Calculated properties

According to r2SCAN meta-GGA, the point defect Sn_Ge in germanium (expt. lattice, Q = 0) has an average net Bader charge of 4 germanium atoms at a distance of 2.6 Å from the defect centre of -0.10 e, an average net Bader charge of 11 germanium atoms at a distance of 4.0 Å from the defect centre of 0.00 e and an average net Bader charge of 4 germanium atoms at a distance of 4.7 Å from the defect centre of 0.00 e. According to r2SCAN meta-GGA, V_O-Al_Ge in rutile germanium oxide (space group P4₂/mnm) (q = +1) has a Bader charge on a single Ge atom at 3.0 Å from the defect centre of 2.50 e, an average net Bader charge of 2 oxygen atoms at a distance of 3.5 Å from the defect centre of -1.27 e, a Bader charge on a single Ge atom at 3.6 Å from the defect centre of 2.59 e, a Bader charge on a single O atom at 3.7 Å from the defect centre of -1.27 e, a Bader charge on a single O atom at 4.2 Å from the defect centre of -1.30 e and a Bader charge on a single O atom at 4.7 Å from the defect centre of -1.31 e.